Task: estimate the DFT (LDA) result for Mn3Co (0001) (P63/mmc, No. 194) (3.9 Å thick film).
Answer: D(E) averaged from about 0.2 eV below to about 0.2 eV above EF 1.500 states/eV per atom

Q: What does DFT (LDA) give for Ag2SiS3 (Cmc21, No. 36) (remark: doubtful: it includes the strain energy of another functional's geometry)?
A: The E_f is -0.40 eV per atom.

Q: What does DFT-HSE06 give for the (110) surface of CaLaInGa (F-43m) (5.3 Å film)?
A: The calculated energy gap is 0.00 eV.

Q: What does vdW-DF3-opt2 give for La substituting for Hf (15-fold site) in Hf5Si3 (P-31m) (1 in 30)?
A: The D(E) averaged from about 0.4 eV below to about 0.4 eV above EF is 0.512 states/eV per atom.

Task: estimate the OFR2 result for a neutral Sc vacancy in ScRu2P2 (I4/mmm) (25-atom cell).
Answer: D(E) averaged from about 0.4 eV below to about 0.4 eV above EF 0.399 states/eV per atom

Q: What does rev-vdW-DF2 give for CaPtP (110) (Pmc21, No. 26) (11.5 Å thick film) (remark: doubtful: the gap is so narrow that the bands may be crossed or inverted)?
A: The calculated direct gap Eg,dir is 0.069 eV.

Q: What does SOGGA11 give for Hf on the Sc site in MgSc2Al9 (P4/mmm, No. 123) (sublattice concentration 1/8) (remark: doubtful: it includes the strain energy of another functional's geometry)?
A: The substitution energy is 0.26 eV.

Q: What does PBEsol+U give for Al on the Ni site in NiF2 (Cmmm, No. 65) (sublattice concentration 1/8) (remark: doubtful: the moment doesn't fit the electron count, so bands are partly filled on this k-mesh)?
A: The calculated largest energy gap near the Fermi level is 3.819 eV and the calculated energy gap between occupied and unoccupied states is 0.000 eV.
Experimentally, undoped NiF2 (P42/mnm) has a band gap of 9.0 eV.